LAK on r2SCAN geometries run on InGaZnO4 quenched into the amorphous state at 3 K ps⁻¹, Ga atom (bonded to 4 O; 3.88 Å from the defect) at interstitial H (charge +1; as a hydroxyl; nearest metals Zn at 2.4 Å, In at 2.6 Å, In at 2.7 Å, Zn at 2.9 Å and Zn at 3.0 Å) (remark: such values missed their lab check; a learned potential made the glass) finished: quadrupole coupling C_Q of ⁷¹Ga = 10.0 MHz